DFT results

Cu3In2 (P-3m1) by MACE-MPA-0 (machine-learned potential) → shear modulus (Hill average) 13.65 GPa, Young's modulus (Hill average) 38.75 GPa, elastic constant C11 106.0 GPa, elastic constant C12 78.02 GPa, elastic constant C13 56.34 GPa, elastic constant C33 130.2 GPa
KCuH<sub>3</sub> (P6<sub>3</sub>/mmc) by PET-OMat-S (machine-learned potential) → shear modulus (Hill average) 17.17 GPa, Young's modulus (Hill average) 43.09 GPa, elastic constant C11 45.82 GPa, elastic constant C12 16.04 GPa, elastic constant C13 3.72 GPa, elastic constant C33 148.2 GPa
Mn<sub>5</sub>Rh (Cmmm) by MACE-MPA-0 (machine-learned potential) → shear modulus (Hill average) 82.34 GPa, Young's modulus (Hill average) 202.0 GPa, highest zone-centre vibration of the computed cell 192.1 cm⁻¹, Poisson's ratio (Hill average) 0.227, longitudinal speed of sound in a polycrystal 5.179 km/s, transverse speed of sound in a polycrystal 3.078 km/s
Na<sub>3</sub>Ag<sub>3</sub>As<sub>2</sub> (R-3m) by MACE-MPA-0 (machine-learned potential) → shear modulus (Hill average) 9.95 GPa, Young's modulus (Hill average) 26.98 GPa, elastic constant C11 55.18 GPa, elastic constant C12 20.00 GPa, elastic constant C13 19.64 GPa, elastic constant C33 52.43 GPa